Calculated properties

crystal  symmetry  system  lab value  theory  remark  result
KTaO3  Cmmm  -  KTaO3 (perovskite, Pm-3m): electron mass = 0.69 m_e  GLLB-SC  -  electron band mass 0.61 m0
Pd₂Ga₃  P6₃/mmc  -  -  GGA-PBEsol  -  formation energy per atom -0.45 eV per atom
ScHf2TiC4  P2/m  -  -  r²SCAN  -  average of the 6 shortest interatomic distances from the Ti site 2.253 Å
Hf2WS2Se4  P3m1  -2.4% uniaxial strain along [1-100]  -  rev-vdW-DF2  -  ΔE vs. the undeformed cell 4.209 meV/atom; applied uniaxial stress (σ > 0 for tension) -1.917 GPa
HfZrSn₂O₈  Pm  -  -  r²SCAN  -  average of the 5 shortest interatomic distances from the Sn site 2.091 Å
TmZnAl  P6₃/mmc  -  -  MACE-MPA-0 (machine-learned potential)  -  formation energy per atom -0.45 eV per atom
Ta3W2Mo3  Pmmm  +2% biaxial strain in the (001) plane  -  GGA-PBEsol  -  cell volume per atom 16.6 Å³/atom
Ru₂Pt₂Ni₅  C2/m  -  -  r2SCAN-L  -  density of states within about 0.2 eV of the Fermi energy 1.501 states/eV per atom; spin polarisation of the electronic states near the Fermi level -11.19 %; largest atomic spin magnetic moment 0.627 μ_B
CrCu₅As  P4/mmm  -  -  WC  not the ground state  density of states within about 0.2 eV of the Fermi energy 0.567 states/eV per atom; spin polarisation of the electronic states near the Fermi level 7.92 %; largest atomic spin magnetic moment 3.124 μ_B
CdZnSSe  R3m  -  -  GGA-PBEsol  -  hole effective mass (harmonic mean over directions) 0.275 m0
Ni12AlP3  P4/mmm  at 6 GPa  -  r2SCAN+rVV10  -  calculated bandgap energy 0.00 eV
CsInBiH  P3m1  -  -  MACE-MPA-0 (machine-learned potential)  without LO-TO splitting  highest phonon wavenumber at q = 0 (without LO–TO splitting) 1346 1/cm
Y₃As₂Bi  P3̄m1  -  -  GGA-PBEsol  -  cell volume per atom 25.8 Å³/atom
ScTaS4  P2/m  -  -  r2SCAN+D3(BJ)  -  lattice parameter a 5.758 Å; unit-cell parameter b 3.535 Å; unit-cell edge length c 6.205 Å; mass per unit volume 4.656 g/cm³; average nearest-neighbour interatomic distance 2.455 Å; interaxial angle β in the conventional cell 90.02 °
SrRuTeO₆  P3̄1c  -  -  SCAN0  -  net magnetic moment μ 0.22 μB per atom
Fe₂PtCo₂NiGa₂  P4̄m2  -  -  SevenNet-l3i5 (machine-learned potential)  without LO-TO splitting  highest phonon wavenumber at q = 0 (without LO–TO splitting) 238 1/cm
N  P1̄  +1.5% [010] uniaxial strain, lateral dimensions fixed  -  rev-vdW-DF2  -  ΔE vs. the undeformed cell -0.354 meV/atom; applied uniaxial stress (σ > 0 for tension) 0.083 GPa
Co₂In₃  P3̄m1  -  -  rMS-RPBEl  doubtful  formation energy per atom 0.07 eV per atom
BeCl2  Ibam  on the lattice of BeBr2  -  rev-vdW-DF2  -  hole effective mass (harmonic mean over directions) 3.459 m0
FeSnPb₂O₆  R3̄  ordered R3̄ structure with 100% unlike-atom pairs  -  r2SCAN+rVV10  -  density of states within about 0.4 eV of the Fermi energy 0.212 states/eV per atom; spin polarisation of the electronic states near the Fermi level 98.76 %; largest atomic spin magnetic moment 3.462 μ_B; energy relative to the R3 ordering -0.280 meV/atom
NiCu2Sn4  C2/m  -  -  GGA-PBEsol  -  lowest optical-branch frequency at the BZ center (negative for an imaginary mode) 73.57 1/cm
InAlS₃  P6₃/mmc  +1% (101̄0) biaxial strain  -  GGA-PBEsol  -  ΔE vs. the undeformed cell 1.427 meV/atom; average in-plane stress (tensile positive) 1.159 GPa
In₄Ge₃  R3̄m  -  -  r²SCAN  -  formation energy per atom 0.13 eV per atom
BaRhO3  P63/mmc  -  -  MS-B86bl  doubtful  extinction coefficient at 193 nm 1.132